Formula	Space group	Functional	Result
ZnV3O8	Iba2	HSE	calculated minimum direct band gap 2.97 eV
FrMnFeF6	Imma	r2SCAN+U	E_form -2.89 eV atom⁻¹